compound	space group	method	result
spinel Ni2CoO4	Fd-3m	r²SCAN+U	saturation magnetization 0.17 T; spin polarisation at the Fermi level -100 %
potassium yttrium neptunium selenide K$_{2}$YNpSe$_{4}$	P2/m	r²SCAN+rVV10	saturation magnetization 0.20 T